{"formula": "a free-standing (110) film of 8 cation layers cut from monoclinic (P21/c) HfO2", "case": "with 1 HF taken up on each face per 38 Å² cell", "xc": "PBEsol on r2SCAN+rVV10 geometries", "remark": "not checked against measurements", "surface energy (mean of both faces, relative to the crystal and free HF at 0 K) [J/m²]": 0.53, "energy relative to the bulk monoclinic (P21/c) phase and free HF at 0 K [meV per cation]": 155.2, "energy change from the bare film (per HF taken up, negative if favorable) [eV]": -2.375}